Q: What does HISS give for O interstitial in amorphous InGaZnO4 (remark: a learned potential made the glass; not checked against measurements; it may sooner change its charge at some sites; a lower hop is often missed)?
A: The standard deviation over sites of the lowest single-hop barrier (charge -2, the spare oxide ion moves on) is 0.39 eV.

Task: estimate the DFT-r2SCAN result for H interstitial in 4:1:1 (In:Ga:Sn) amorphous In-Ga-Sn oxide (remark: a learned potential made the glass; not checked against measurements; in r2SCAN it would probably ionise first at most sites).
Answer: standard deviation over sites of the lowest single-hop migration barrier for H moving between metal atoms, charge state -1 0.39 eV

Task: estimate the DD-PBE0 result for a doubly H-occupied O vacancy in amorphous indium gallium oxide (In/Ga = 1/2) (remark: a learned potential made the glass; not checked against measurements; only 4 of 8 sites gave a value; a larger cell would probably lower r2SCAN's barrier at some sites).
Answer: RMS deviation from the site average of the lowest one-jump barrier in charge state 0, from two M–H to one M–H and one OH (M = metal) 0.24 eV and standard deviation among sites of the lowest energy barrier for two metal-bonded hydrogen atoms to combine into H2 in a single hop (charge 0) 0.52 eV

Task: estimate the DD-PBE0 result for O interstitial in 3:1:1 (In:Ga:Zn) amorphous In-Ga-Zn oxide (remark: a learned potential made the glass; not checked against measurements; it may sooner change its charge at most sites; a lower hop is often missed).
Answer: standard deviation over sites of the lowest single-hop barrier (charge -2, the spare oxide ion moves on) 0.37 eV and standard deviation over sites of the lowest single-hop barrier (charge 0, the O-O bond passes to another pair of O) 0.24 eV

Q: What does DFT-HSE06 give for H interstitial in 3:1:2 (In:Sn:Zn) amorphous In-Sn-Zn oxide (remark: a learned potential made the glass; not checked against measurements; in r2SCAN it would probably ionise first at some sites; a larger cell would probably lower r2SCAN's barrier at some sites)?
A: The standard deviation over sites of the lowest single-hop migration barrier for H moving between metal atoms, charge state -1 is 0.53 eV.

Q: What does HISS give for interstitial hydrogen in amorphous tin zinc oxide (Sn:Zn = 1:1) (remark: a learned potential made the glass; not checked against measurements; in r2SCAN it would probably ionise first at some sites)?
A: The standard deviation over sites of the lowest single-hop migration barrier for H moving between metal atoms, charge state -1 is 0.51 eV.

Q: What does HSE06 (relaxed in HSE06) give for interstitial hydrogen in amorphous gallium tin oxide (Ga:Sn = 1:1) (remark: a learned potential made the glass; not checked against measurements)?
A: The σ(Em,min) over sites, proton hop to another O, q = +1 is 0.26 eV.